DFT results

MoSeTe (P-6m2), neutral Mo vacancy (next to 6 Te), 24-atom cell; PBE+D3(BJ); mean outward NN displacement Δr around the defect: -0.107 Å; displacement d_max of the most displaced host atom: 0.108 Å
(11-20) Ga₃As₂Sb surface (P3m1), slab thickness = 4.1 Å; optB88-vdW; conduction band minimum below the vacuum level: 3.9 eV
Ge₂BiSbTe₅ (Cm); hybrid DFT (HSE06) (remark: doubtful: the gap is so narrow that the bands may be crossed or inverted); calculated minimum direct band gap: 0.401 eV
O1-nickel dioxide, two-dimensional (2D) nanosheet, 2-layer slab; DFT (r2SCAN); conduction band minimum below the vacuum level: 7.3 eV
In3Ga3Se4Te2, sheet; PBE0@PBE; conduction band minimum below the vacuum level: 3.5 eV
InGa₂As₂Sb (P3m1), tellurium substituting for arsenic (Te_As) (next to 1 Ga and 3 In), 25% Te doping; DFT-LDA; density of states within about 0.4 eV of the Fermi energy: 0.263 states/eV per atom
OsRu₃GeSn₃ (P1); DFT (PBE); ΔEf: 0.2 eV per atom
aluminum arsenide (AlAs) (I-4m2), neutral vacant arsenic site (Va_As), biaxially strained by +1.5% in the (001) plane, supercell of 32 atoms, arsenic-rich; DFT (PBE); formation enthalpy: 4.2 eV
BaSnS₂ (P2₁/c), strontium substituting for barium (Sr_Ba), substitution level 1/8; PBE+D3(BJ) (remark: doubtful: it includes the strain energy of another functional's geometry); ΔE_sub: 0.0 eV
lithium indium selenide (LiInSe₂) (Pna2₁), (010) slab, slab thickness = 4.3 Å; PBE0@PBE; VBM depth below vacuum: 7.2 eV
Cs₂BrI (P4/mmm); DFT (PBEsol); bulk elastic modulus: 14 GPa
rutile TiO2 (P42/mnm), (100) surface, 4.6 Å film; rSCAN; conduction band minimum below the vacuum level: 4.7 eV [experiment: TiO2 (rutile, P42/mnm): electron affinity = 4 eV (single crystal, vacuum-reduced n-type, derived using Au work function 4.9 eV, Au Schottky barrier height)]
tungsten(VI) oxide (WO₃) (Pm-3m), neutral vacant oxygen site (Va_O), 32-atom supercell, W-rich conditions; SCAN (remark: doubtful: it includes the strain energy of another functional's geometry); formation enthalpy: 0.8 eV
(110) double perovskite barium yttrium tantalate surface (Fm-3m), slab thickness = 11.9 Å; DFT (PBE); conduction band minimum below the vacuum level: 2.9 eV
ZrAsBr (P3m1), two-dimensional (2D) nanosheet, 2-layer slab; DFT-LDA (remark: doubtful); conduction band minimum below the vacuum level: 4.0 eV
platinum(IV) sulfide (PtS₂) (P-3m1), two-dimensional (2D) nanosheet, 3-layer slab; HSEsol; VBM depth below vacuum: 5.9 eV
(11-20) Pb₂CGe surface (R3m), slab thickness = 6.1 Å; DFT (PBEsol); mean NN distance: 2.184 Å; film thickness t from the outermost nuclear positions: 5.424 Å; separation of the closest pair of atoms: 1.305 Å
(0001) MgAl₂ surface (P-3m1), slab thickness = 7.2 Å; DFT (PBE); calculated bandgap energy: 0.0 eV
mercuric selenide (HgSe) (R3m), arsenic substituting for selenium (As_Se), (111)-oriented, in-plane biaxial strain of -1.2%, 1 of 16 sites doped; DFT (PBEsol); lattice parameter a: 4.294 Å; unit-cell edge length c: 10.72 Å; avg. dopant–NN distance (4 neighbors): 2.546 Å; relative variation of the volume per atom: -0.223 %
(001) Ta₂NbC₃ surface (Immm), slab thickness = 14.2 Å; DFT (PBEsol); specific surface energy: 3.7 J m-2
Ni3Fe, (111) film, about 8 Å thick, with Pt for the outermost Ni; optB88-vdW; magnetic moment per atom: 1.0 Bohr magnetons per atom
(010) Hg₂ZnTe₃ surface (Imm2), slab thickness = 20.6 Å; HSEsol; calculated minimum direct band gap: 0.853 eV
Ge₂BiSb₃Te₈ (Pm), neutral vacant tellurium site (Va_Te) (site 8 of 8), 28-atom supercell, referenced to the pure elements; DFT-LDA (remark: doubtful: it includes the strain energy of another functional's geometry); formation enthalpy: 1.9 eV
zircon (ZrSiO₄), (110) slab, slab thickness = 7.0 Å; DFT-LDA; VBM depth below vacuum: 8.1 eV